First-principles data

formula  symmetry  system  functional  result
hexagonal C2 Sb1 Sc4 Sn1  P-6m2  -  LDA  density of states within about 0.4 eV of the Fermi level 0.334 states/eV per atom
LaPd6Te2  I4mm  (100) surface, 8.2 Å film  r²SCAN+SOC  work function 4.2 eV